{"formula": "aluminium antimonide (AlSb)", "case": "H(Sb) center, charge state 0, optimized geometry with off-center H, similar to an interstitial-vacancy complex", "xc": "PBEsol (partly with r2SCAN force constants) + T-matrix and Boltzmann transport", "remark": "the same calculation in r2SCAN missed its lab check; rough, as an atom is too loosely held to be harmonic", "lattice thermal conductivity at room temperature for a defect concentration of 1 × 10¹⁷ cm⁻³ [W/(m K)]": 39.6, "lattice component of the thermal conductivity at room temperature with 1 × 10¹⁸ defects per cm³ [W/(m K)]": 33.5, "phononic thermal conductivity at room temperature with 1 × 10¹⁹ defects per cubic centimetre [W/(m K)]": 19.9, "lattice thermal conductivity κL (300 K, 1e20 defects/cm³) [W/(m K)]": 6.93}
{"formula": "clean Ru(0001) surface", "case": "band of the antisymmetric Ti-Cl stretch of Cl bonded to Ru and Ti (one mode per cell) at the reacting site before the step TiCl3* → TiCl2* + Cl* (earlier: TiCl4 dissociates at its bond to Cl), 1.0 nm² per periodic cell", "xc": "rev-vdW-DF2", "mean length of the bonds involved in the stretch [angstrom]": 2.323}
{"formula": "clean (110) surface of InP following HCl adsorption to a coverage of 6.1 molecules/nm²", "case": "1.47 nm² slab cell", "xc": "r2SCAN+rVV10", "remark": "a rebuilt layer, which a real surface needn't reach; this method missed its lab check on level shifts", "ΔE_vac vs. the unmodified surface (referenced to the potential deep in the slab) [eV]": 1.59}
{"formula": "non-crystalline HfO2 layer over a non-crystalline InGa3Zn2O8 underlayer", "case": "O vacancy with added N (charge +3; spin moment 2 μB; 0.1 Å into the amorphous HfO2 from the interface; nearest its centre are N at 0.0 Å, O at 1.2 Å and In at 2.3 Å) in a stack", "xc": "PBEsol on HSE06 geometries", "remark": "atoms' shifts narrowly missed their lab check; one small model of the interface; includes a wider rearrangement of the stack; atoms move off their sites", "O 1s ΔBE due to the defect (initial state, single atom, r = 3.4 Å from the defect centre) [eV]": 0.33, "Hf 4f ΔBE due to the defect (initial state, single atom, r = 3.4 Å from the defect centre) [eV]": 0.77, "Ga 2p ΔBE due to the defect (initial state, single atom, r = 3.5 Å from the defect centre) [eV]": 0.36, "O 1s ΔBE due to the defect (initial state, single atom, r = 3.7 Å from the defect centre) [eV]": 0.24}
{"formula": "SiCl4 on Co/Si-terminated CoSi(100) at an EtCp precoverage of 1.9 per nm²", "case": "slab cell with a surface area of 1.56 nm²", "xc": "rev-vdW-DF2", "remark": "this method missed its lab check on clean surfaces; the clean surface's cell may differ in width", "ΔE_ads relative to the clean surface (positive = weaker adsorption) [eV]": 0.10}
{"formula": "a (111) superlattice of rock-salt MgO and ZnO", "case": "2 and 2 cation planes in turn, stress-free, space group R-3m", "xc": "GGA-PBEsol", "remark": "not checked against measurements", "softest optical mode frequency at Γ (32 atoms per cell, LO-TO splitting not included) [cm^-1]": 110, "maximum optical phonon frequency at Γ (32-atom cell, LO–TO splitting neglected) [cm^-1]": 614}
{"formula": "R3m-phase InGaZnO4 doped on the Zn site at Sc/(Sc + Zn) = 11.1 at.% (1.4×10²¹ Sc atoms/cm³)", "case": "crystalline, Ga and Zn in distinct layers, ordered neutral dopants, lattice constants fixed at pristine r2SCAN values, SOC neglected", "xc": "HSE06 on r2SCAN geometries", "remark": "this method missed its lab check", "calculated Eg(charged) − Eg(neutral) for the undoped host with as many extra electrons in jellium [eV]": -0.130, "absorption-edge upshift ΔE (undoped host + jellium, same electron concentration n) [eV]": 1.257, "electron effective mass from the plasma frequency (undoped host in jellium, same n) [m0]": 0.443, "unscreened plasma energy Ep of the undoped host with an equal conduction-electron density on a uniform positive background [eV]": 2.06}
{"formula": "amorphous ternary oxide containing indium and zinc in a mole ratio of 1 to 1", "case": "Zn atom (bonded to 4 O; 2.47 Å from the defect) at interstitial H (charge -1; as a hydroxyl; nearest metals Zn at 2.4 Å, Zn at 2.5 Å, Zn at 2.8 Å, Zn at 2.8 Å and Zn at 2.8 Å)", "xc": "r²SCAN", "remark": "such values missed their lab check; a learned potential made the glass; it may ionize in a larger cell; metals trap two of the electrons, and in HSE06 such forms are almost never as stable as charge +1", "⁶⁷Zn NQCC (C_Q) [MHz]": 24.7, "asymmetry parameter of the nuclear quadrupole interaction": 0.87}
{"formula": "single-layer WSe2 nanosheet", "case": "one impact of a neutral 25 eV Ar atom, perpendicular impact aimed 1.12 Å off the topmost Se and 1.16 Å off W 1.7 Å under the top, slab held at 0 K, depths counted downward from the highest host atom, negative above it", "xc": "r2SCAN molecular dynamics", "remark": "one trajectory, not a mean", "depth of the impinging particle after 1.2 fs of simulation time [angstrom]": -3.67, "depth of the impinging particle after 7.1 fs of simulation time [angstrom]": -3.02, "depth of the impinging particle after 13 fs of simulation time [angstrom]": -2.37, "depth of the impinging particle after 19.2 fs of simulation time [angstrom]": -1.73, "depth of the impinging particle after 26.4 fs of simulation time [angstrom]": -1.10, "depth of the impinging particle after 39.6 fs of simulation time [angstrom]": -0.58}
{"formula": "clean rutile TiO2 (110) surface", "case": "ordered monolayer of the sulfonic acid C6H6O3S (R-SO3H → RSO3* + H*, R = phenyl, H* on a surface anion), grafting density 3.49 molecules/nm², 2 per simulation cell", "xc": "BEEF-vdW on rev-vdW-DF2 geometries", "remark": "this kind of calculation missed its lab check; sensitive to the slab's thickness; such changes were mostly too negative", "work function shift ΔΦ on coating (vacuum-level step, excluding band bending) [eV]": -1.21}
{"formula": "amorphous ternary oxide containing indium and zinc in a mole ratio of 2 to 1", "case": "O atom (of a hydroxyl; neighbours In at 2.07 Å (which has 5 O), In at 2.15 Å (6 O); H at 0.989 Å; 0.99 Å from the defect) at interstitial H (charge +1; as a hydroxyl; nearest metals Zn at 2.4 Å, In at 2.6 Å, In at 2.7 Å, In at 2.7 Å and Zn at 3.0 Å), broadened by 1 eV, energy scale aligned to the experimental peak of ZnO", "xc": "r2SCAN with a full core hole", "remark": "not checked against measurements; a learned potential made the glass; includes a lasting rearrangement of the glass", "σ_peak (O K-edge absorption, 1st of 2 peaks) [Mb]": 0.91, "X-ray absorption cross-section σ at the 2nd of 2 O K-edge peaks [Mb]": 1.33}
{"formula": "aluminium nitride (AlN)", "case": "Be(Al)-Ti(Al) pair, charge +1, spin 1/2, about Cs symmetry, nucleus: N with 4 Al at 1.89 to 1.90 Å, 2.89 Å from the atom with the most spin, mean of 2 alike", "xc": "PBEsol on HSE06 geometries", "¹⁴N isotropic hyperfine coupling constant [MHz]": 2.31, "dipolar hyperfine coupling T of ¹⁴N (A∥ = A_iso + 2T) [MHz]": 3.04, "quadrupolar coupling constant CQ for nitrogen-14 [MHz]": 0.32, "Voronoi spin population of the atom [electrons]": 0.057}
{"formula": "α-Al2O3", "sg": "R-3c", "case": "C on Al's site, net spin 1 μB at charge -2 and 2 μB at charge -3", "xc": "r²SCAN", "remark": "one charge is never the lowest (negative U); the spin is unsure; such barriers missed their lab check, and real ones can be far lower", "classical thermal barrier for electron capture from the 1D configuration-coordinate model, starting charge state -2 [eV]": 0.01, "activation barrier for capture of an electron at charge -2, Marcus model [eV]": 0.03, "Marcus activation energy for hole capture by the defect in charge state -3 [eV]": 1.94}
{"formula": "short-circuited TiC(110)/wurtzite AlN(0001)/TiC(110) capacitor", "case": "single-domain film of 8 cation layers, rocksalt TiC strained to the film lattice", "xc": "TASK on r2SCAN+rVV10 geometries", "remark": "the same calculation in HSE06 missed its lab check; an electrode reconstructed; an interface reacted", "electron SBH at the interface on the tail side of the polarization vector [eV]": 3.39, "n-type SBH (polarization into the interface) [eV]": 2.93, "φBp at the interface where P points from the electrode into the film [eV]": 2.60, "hole injection barrier at the electrode to which the polarization points [eV]": 3.07}
{"formula": "cubic Y2O3", "sg": "Ia-3", "case": "N on O's site next to N on O's site, charge +3, spin 1/2, about C1 symmetry, nucleus: Y with 4 O at 2.15 to 2.19 Å and 2 N at 2.42 Å, 2.42 Å from the atom with the most spin", "xc": "PBEsol on HSE06 geometries", "Voronoi spin population of the atom [electrons]": 0.055}
{"formula": "CuAl2", "sg": "I4/mcm", "case": "free-standing 0.8 nm thick (100) film, 8 atomic layers, both faces Al-terminated and cut 1.09 Å above the next Al layer, with 3.5 O atoms/nm² adsorbed in an ordered layer on the top face, 300 K, current along [010]", "xc": "RPBE on rescaled r2SCAN geometries", "remark": "not checked against measurements; partly reconstructed from the ideal cut", "ballistic conductance normalised to width [G₀/nm]": 5.55, "ballistic conductance per unit cross-sectional area [×10¹⁵ S/m²]": 0.527, "Sharvin conductance per unit area relative to the bulk value": 0.559, "CRTA conductivity divided by the bulk value at identical τ": 0.438, "G_bal/G_bal,clean along the same crystal direction": 0.719}
{"formula": "alpha-quartz silicon dioxide", "sg": "No. 154", "case": "C(Si)-F(i) pair, spin state with total moment 1 μB for defect charge -2 and 0 μB for defect charge -3", "xc": "r²SCAN", "remark": "it has rearranged away from the named sites; the pair isn't bound at some charges; an unsure charge correction; one vibration describes it poorly; such values missed their lab check", "Huang-Rhys parameter for charge state -2, from the relaxed geometry of charge state -3": 74, "energy of the effective phonon mode at charge -2, 1D configuration coordinate for the -2/-3 transition [meV]": 37, "energy of the effective phonon mode at charge -3, 1D configuration coordinate for the -2/-3 transition [meV]": 41}
{"formula": "TiAlN2", "sg": "I41/amd", "case": "interstitial P, most stable site, P taken from P2 gas", "xc": "PBEsol on rescaled r2SCAN geometries", "remark": "not checked against measurements; the small cell strains the interstitial, raising its energy", "solution energy without ZPE correction [eV]": 6.28, "dissolution energy with r2SCAN zero-point correction [eV]": 6.35}
{"formula": "Mg3CdTe4", "sg": "P-43m", "case": "Ru on Mg's site, an ordered alloy", "xc": "r2SCAN+rVV10", "remark": "this charge state isn't settled", "ruthenium Bader net charge at a total defect charge of 0 [e]": 0.40}
{"formula": "orthorhombic-phase Hf0.5Zr0.5O2 layer contacted on both sides by W(001), with oxygen added at 6.0 atoms nm⁻²", "case": "Zr atom (bonded to 7 O at 2.04 to 2.49 Å; 2.9 Å from the defect's centre; 2.4 Å into the orthorhombic Hf0.5Zr0.5O2 from the electrode's outer plane that the polarization points towards) at a W vacancy (in the electrode's outer plane that the polarization points towards) in a stack", "xc": "LAK ΔSCF on r2SCAN geometries", "remark": "atoms' shifts narrowly missed their lab check; one small model of the interface; the stack has a lower, rebuilt form; includes a wider rearrangement of the stack; atoms move off their sites; a final state screened by an electron from the metal, up to 1 eV under the poorly screened one; the oxide's binding energies are probably too high", "shift in Zr 3d core-electron binding energy (CEBE) on going from ZrF4 gas (vacuum-level zero) to the solid (Fermi-level zero) [eV]": -8.79}
{"formula": "a Si dangling bond (backed by three C) near the interface of SiO2 on 4H-SiC(1-100)", "case": "0.2 Å into the 4H-SiC from interface 1, total charge 0, reaction: Si• + H2O → Si-OH + H", "xc": "HSE", "remark": "one path at one site in one model; the products have a lower arrangement; not checked against measurements", "final-state energy on the reaction path, measured from the unreacted neutral dangling bond and isolated H2O [eV]": 0.41}
{"formula": "amorphous In-Ga-Zn oxide (In:Ga:Zn = 1:2:1)", "case": "O atom (bonded to 1 In, 1 Ga and 1 Zn; 3.93 Å from the defect) at an O vacancy holding two H (charge +2; as one H on metal and a hydroxyl; the missing O was bonded to 2 In, 1 Ga and 1 Zn; nearest metals Zn at 2.0 Å, In at 2.2 Å, In at 2.3 Å, Ga at 2.5 Å and In at 3.4 Å)", "xc": "LAK on r2SCAN geometries", "remark": "such values missed their lab check; a learned potential made the glass", "NQCC C_Q for ¹⁷O [MHz]": 4.81}
{"formula": "CdTe (space group F-43m) doped with 9.0×10²⁰ cm⁻³ N occupying 6.25% of the Te sublattice", "case": "regular array of uncharged dopant atoms, r2SCAN+rVV10-optimized cell of the undoped host, spin-orbit effects omitted", "xc": "r²SCAN", "remark": "not checked against measurements", "hole Fermi energy (Ev − EF) with the acceptors replaced by host atoms and their holes compensated by jellium [eV]": 0.196}
{"formula": "Si(110), with one H on each top Si atom, then modified (added HF: 0.8 per nm²)", "case": "recoil ejection of H from the surface, kick along the outward normal to the H atom, which has 1 H-Si bond to the surface and lies 1.14 Å below the highest atom, 1.25 nm² cell at 0 K, one trajectory after a recoil of 4.007 eV", "xc": "r2SCAN molecular dynamics", "out-of-plane kinetic energy of the hydrogen atom at 1.98 fs [eV]": 3.51, "out-of-plane kinetic energy of the hydrogen atom at 4.24 fs [eV]": 2.19, "out-of-plane kinetic energy of the hydrogen atom at 7.33 fs [eV]": 0.84, "out-of-plane kinetic energy of the hydrogen atom at 12.41 fs [eV]": 0.31, "out-of-plane kinetic energy of the hydrogen atom at 20.51 fs [eV]": 0.15, "out-of-plane kinetic energy of the hydrogen atom at 31.01 fs [eV]": 0.08}
{"formula": "gaseous SnCl2(OtBu)", "case": "name: (tert-butoxo)dichlorotin", "xc": "G0W0@ωB97X-D3(BJ)//ωB97X-D3(BJ)", "remark": "not checked against measurements", "ionization energy of occupied level 7, counted from the highest, degenerate levels grouped [eV]": 12.0, "ionization energy of occupied level 8, counted from the highest, degenerate levels grouped [eV]": 12.1, "ionization energy of occupied level 9, counted from the highest, degenerate levels grouped [eV]": 12.4, "ionization energy of occupied level 10, counted from the highest, degenerate levels grouped [eV]": 12.8, "ionization energy of occupied level 11, counted from the highest, degenerate levels grouped [eV]": 12.9, "ionization energy of occupied level 12, counted from the highest, degenerate levels grouped [eV]": 13.3}
{"formula": "Ga–O bond cleavage in Ga(OH)F(H2O)-OGa(OH)2(H2O) (a cluster model of Ga2O3) by H3PO4 in aqueous solution", "case": "explicit solvation by 3 further H2O, 1 mol dm⁻³ etchant, mechanism in which the metal first coordinates the new ligand", "xc": "ωB97M-V/C-PCM//B3LYP-D4", "remark": "this method missed its lab check; the metal has fewer neighbors than in many solids, so may react far more easily than its film; the metal may hold too few waters; ωB97M-V's barriers on metals are below measured ones; forms with a further bridge, which can be much lower, were left out", "maximum Gibbs energy rise from the reactants or any minimum to a later transition state at 25 °C [kJ mol⁻¹]": 65.4, "lg(k/s⁻¹) per bond from Eyring theory at 25 °C and c(etchant) = 1 mol/L": 1.3}
{"formula": "beta-Si3N4", "sg": "P63/m", "case": "C on Si's site next to Hf on Si's site, net spin 1 μB at charge +1 and 0 μB at charge 0, in a metastable form at charge 0", "xc": "DD-r2SCAN", "remark": "such values missed their lab check", "E_rel (q = +1, from the q = 0 geometry) [eV]": 0.99, "Huang-Rhys parameter for charge state +1, from the relaxed geometry of charge state 0": 21, "energy of the effective phonon mode at charge +1, 1D configuration coordinate for the +1/0 transition [meV]": 40, "E_rel (q = 0, from the q = +1 geometry) [eV]": 1.06, "Huang-Rhys parameter for charge state 0, from the relaxed geometry of charge state +1": 22, "energy of the effective phonon mode at charge 0, 1D configuration coordinate for the +1/0 transition [meV]": 43}
{"formula": "ruthenium monosilicide (RuSi)", "sg": "No. 221", "case": "under equibiaxial tensile strain in the (100) plane, relaxed along the normal", "xc": "r²SCAN", "initial biaxial modulus [GPa]": 610}
{"formula": "the aqueous cleavage of the Si-N bond of Si(NHSiH3)F2-NHSiH3 (a cluster model of silicon nitride) by OH⁻ with N(CH3)4⁺", "case": "3 further explicit waters, etchant at 1 mol/L, its parts already together, associative path", "xc": "ωB97M-V/C-PCM//B3LYP-D4", "remark": "this method missed its lab check; the change with temperature is unreliable; ωB97M-V's Si-N barriers are far below those from measured etch rates", "log10(k_Eyring/s⁻¹) per bond at 80 °C with 1 mol/L pre-associated etchant": 4.8}
{"formula": "cyclo[C(CHCH3)CHCHCHCH] ring on Ni/Si-terminated NiSi(010) with lattice constants b < a < c", "xc": "optB88-vdW//rev-vdW-DF2", "remark": "the same calculation in rev-vdW-DF2 missed its lab check on binding energies", "adsorption Gibbs free energy ΔG_ads(T, p) at T = 200 °C and p = 10 Pa, harmonic approximation [eV]": -1.48, "adsorption Gibbs free energy ΔG_ads(T, p) at T = 300 °C and p = 10 Pa, harmonic approximation [eV]": -1.16, "adsorption Gibbs free energy ΔG_ads(T, p) at T = 400 °C and p = 10 Pa, harmonic approximation [eV]": -0.85}
{"formula": "a-GeO2", "case": "one N2 molecule", "xc": "transition-state theory on rev-vdW-DF2 on r2SCAN+rVV10 geometries", "remark": "not checked against measurements; a learned potential made the glass; uncertain by an order of magnitude or more; a real film may be far more permeable; in some cells the top is approximate, as no saddle converged", "common logarithm of the infinite-dilution permeability in mol m⁻¹ s⁻¹ Pa⁻¹ at T = 25 °C (median of 5 supercells)": -29.2, "common logarithm of the infinite-dilution permeability in mol m⁻¹ s⁻¹ Pa⁻¹ at T = 200 °C (median of 5 supercells)": -24.0, "common logarithm of the infinite-dilution permeability in mol m⁻¹ s⁻¹ Pa⁻¹ at T = 400 °C (median of 5 supercells)": -21.3}
{"formula": "TiN(111), with a full layer of NH in the places of the next N", "case": "surface Ti atom (bonded to 3 N, and to O of the adsorbate; 0.7 Å above the adsorbate-free surface's top heavy atom) beside reacted H2O2 (split into O (on Ti) and H2O (with no bond to the surface)), coverage 1.08 per nm²", "xc": "r2SCAN+rVV10", "remark": "an idealized termination; other products may be lower", "minimum Ti–N bond length [angstrom]": 1.97, "longest Ti–N bond length [angstrom]": 1.98, "surface–adsorbate Ti–O bond length [angstrom]": 1.67}